Simulation summary

Crystal, Space group, System, Theory, ²⁷Al nuclear quadrupole coupling constant (NQCC) [MHz], N↑ − N↓ in the atom's Voronoi cell [electrons]
sapphire (Al2O3), -, "carbon replacing aluminum paired with fluorine replacing oxygen, charge +3, spin 1/2, about C1 symmetry, nucleus: Al with 5 O at 1.80 to 1.92 Å, 1.9 Å from the atom with the most spin", DD-PBE0 on HSE06 geometries, -5.74, -0.004
wurtzite AlN, P63mc, "Li on Al's site next to Zn on Al's site, charge 0, spin 3/2, about Cs symmetry, nucleus: Al with 4 N at 1.87 to 1.89 Å, 1.89 Å from the atom with the most spin, mean of 2 alike, the higher in isotropic coupling's size of 2 such", r2SCAN on HSE06 geometries, 3.12, -0.004